First-principles data

r²SCAN+rVV10 predicts that TaB (111)/Pr2O2S (0001), fit 2 has a minimum atom–atom distance between film and substrate of 1.94 Å and an interfacial dipole of 1.63 eV.
r²SCAN+rVV10 gives Cmcm NbB(001) on P63/mmc Al5C3N(0001) a minimum atom–atom distance between film and substrate of 2.24 Å and an interfacial dipole of 0.247 eV.
r²SCAN+rVV10 gives Nb (110)/CaMg2As2 (10-11) a minimum atom–atom distance between film and substrate of 2.72 Å and an interfacial dipole of 2.27 eV.
r²SCAN+rVV10 predicts that P4/mmm CoPt(001) on Fm-3m ZrO2(111), fit 2 has a minimum atom–atom distance between film and substrate of 2.00 Å and an interfacial dipole of 0.308 eV.
r²SCAN+rVV10 predicts that NbIr3 (111)/MgPSe3 (0001) has a minimum atom–atom distance between film and substrate of 2.21 Å and an interfacial dipole of 0.202 eV.
r²SCAN+rVV10 predicts that CoSi2 (110)/Nb3Te4 (10-10), fit 2 has a minimum atom–atom distance between film and substrate of 2.49 Å.
r²SCAN+rVV10 predicts that AcBr3 (10-10)/trigonal SiO2 (10-10), fit 3 has a minimum atom–atom distance between film and substrate of 2.20 Å.
r²SCAN+rVV10 gives cubic ZnS (110)/SiO2 (110) (I-42d) a minimum atom–atom distance between film and substrate of 1.87 Å.
r²SCAN+rVV10 gives Ag (100)/Cu3NbSe4 (100) a minimum atom–atom distance between film and substrate of 2.59 Å.
r²SCAN+rVV10 gives Ti (0001)/Al4CO4 (110), fit 2 a minimum atom–atom distance between film and substrate of 1.98 Å and an interfacial dipole of 0.304 eV.
r²SCAN+rVV10 predicts that R3m NiS(10-11) on I4/mmm PbF4(001) has a minimum atom–atom distance between film and substrate of 1.80 Å and an interfacial dipole of -2.99 eV.
r²SCAN+rVV10 predicts that Al (100)/Li3TaO4 (001) has a minimum atom–atom distance between film and substrate of 1.82 Å and an interfacial dipole of 1.20 eV.